| Compound | Case | Theory | Remark | Result |
|---|---|---|---|---|
| aqueous cleavage of the Si-H bond of Si(OH)-H on an edge of a ten-atom cage cut from silicon and capped with H, as on a (100) face (a cluster model of silicon) by water (helped by NH3) | 3 further explicit waters, etchant at 1 mol/L, associative path | r2SCAN-D4/SMD//B3LYP-D4 | this method missed its lab check; the change with temperature is unreliable; rough, as its top isn't a saddle | log10 of the reaction rate per bond in 1/s from the Eyring equation at 80 °C with 1 M etchant 1.0 |
| aqueous-phase HF attack that cleaves the Al–O bond of the Al-silicate model cluster Al(OH)2(H2O)-OSi(OH)3 | 3 further explicit waters, etchant at 1 mol/L, a path on which the metal first binds the new group | ωB97M-V/SMD//B3LYP-D4 | this method missed its lab check; the metal has fewer neighbors than in many solids, so may react far more easily than its film; the metal may hold too few waters; ωB97M-V's barriers on metals are below measured ones; forms with a further bridge, which can be much lower, were left out | log10 of the reaction rate per bond in 1/s from the Eyring equation at 25 °C with 1 M etchant 4.8 |
| aqueous cleavage of the Si-O bond of Si(OH)2F-OH by F⁻ with NH4⁺ | 3 further explicit waters, etchant at 1 mol/L, its parts already together, associative path | r2SCAN-D4/SMD//B3LYP-D4 | this method missed its lab check; the change with temperature is unreliable | log₁₀(k_TST/s⁻¹) per bond (80 °C, [preassociated etchant] = 1 M) 5.2 |
| Si–N bond cleavage in SiF3-N(CH3)2 (a cluster model of SiCN) by HF in aqueous solution | 3 further explicit waters, etchant at 1 mol/L, associative path | r2SCAN-D4/SMD//B3LYP-D4 | this method missed its lab check; the change with temperature is unreliable; rough, as its top isn't a saddle; ωB97M-V's Si-N barriers are far below those from measured etch rates | log10 of the reaction rate per bond in 1/s from the Eyring equation at 80 °C with 1 M etchant 4.7 |
| acid hydrolysis of the Hf–N bond by aqueous H3O⁺ in the Hf(OH)3-NHHf(OH)3 cluster model of an oxidized hafnium nitride surface | 3 further explicit waters, etchant at 1 mol/L, hydrolysis | ωB97M-V/C-PCM//B3LYP-D4 | this method missed its lab check; the change with temperature is unreliable; the vibrations don't confirm a saddle; the metal has fewer neighbors than in many solids, so may react far more easily than its film; the metal may hold too few waters; ωB97M-V's barriers on metals are below measured ones; forms with a further bridge, which can be much lower, were left out | log10 of the reaction rate per bond in 1/s from the Eyring equation at 80 °C with 1 M etchant 2.6; log10 of the reaction rate per bond in 1/s from the Eyring equation at 160 °C with 1 M etchant 4.6 |
| Si-O bond-breaking step in wet etching of low-k OSG (modeled by the Si(CH3)3-OSiH3 cluster) by H3PO4 plus H3O⁺ in water | 3 further explicit waters, etchant at 1 mol/L, its parts already together, direct path with no adduct | ωB97M-V/SMD//B3LYP-D4 | this method missed its lab check; the change with temperature is unreliable | log₁₀(k_TST/s⁻¹) per bond (80 °C, [preassociated etchant] = 1 M) -2.4; log₁₀(k_TST/s⁻¹) per bond (160 °C, [preassociated etchant] = 1 M) -1.4 |
| Si(SiH3)2F-H + H2O2 + HCl reaction in water oxidizing the Si-H bond (silicon cluster model) | 3 further explicit waters, etchant at 1 mol/L, its parts already together, multistep oxidation | ωB97M-V/C-PCM//B3LYP-D4 | this method missed its lab check; the change with temperature is unreliable | log₁₀(k_TST/s⁻¹) per bond (80 °C, [preassociated etchant] = 1 M) -6.8 |
| oxidation of the silicon model compound SiH(SiH3)2–H at the Si–H bond with HO2⁻ in water | 4 further explicit waters, etchant at 1 mol/L, multistep oxidation | ωB97M-V/C-PCM//B3LYP-D4 | this method missed its lab check; the change with temperature is unreliable | log10 of the reaction rate per bond in 1/s from the Eyring equation at 80 °C with 1 M etchant 0.2 |
| NH3-assisted hydrolysis of the Si–Si bond in the silicon cluster model SiH(SiH3)(OH)-SiH3 in aqueous solution | 3 further explicit waters, etchant at 1 mol/L, associative path | r2SCAN-D4/SMD//B3LYP-D4 | this method missed its lab check; the change with temperature is unreliable | log10 of the reaction rate per bond in 1/s from the Eyring equation at 80 °C with 1 M etchant 3.6 |